Computed values

Q: What does PBEsol give for CdGeLi2Se3Te (space group Cm, No. 8)?
A: The electron effective mass is 0.16 m_e.

Task: estimate the HSE06 result for AsB8P6Sb (space group Amm2, No. 38) (uniaxial [001] strain of -3.6%).
Answer: electron effective mass 0.29 m_e